DFT results

* GaSiO<sub>3</sub> (space group P-31m): G₀W₀@r2SCAN bandgap calculated with G0W0 6.63 eV